compound  system  functional  Ge-Si distance at the transition state (a bond that the reaction forms) [Å]  Si-Si distance at the transition state (a bond that the reaction forms) [Å]  Ge-Si distance at the transition state (a bond that the reaction breaks) [Å]
otherwise H-covered Si(110)  reaction GeH3SiH3(g) → GeH3* + SiH3* (dissociative adsorption) at two bonded surface atoms (bare Si and bare Si), 1.25 nm² cell  r2SCAN+rVV10  2.71  2.46  2.52